Cs5F4Cl [C2/m], (110) surface, 8.1 Å film by HSE06 -> calculated minimum vertical band gap 5.481 eV
triclinic SnPtTeS3 [P1, No. 1] by HSE06 -> optical transition energy (median) 3.267 eV